{"formula": "HfAuZn4", "sg": "P6/mmm", "case": "(11-20) face, 4.3 Å thick", "xc": "r2SCAN+D3(BJ)+SOC", "electron work function [eV]": 4.32}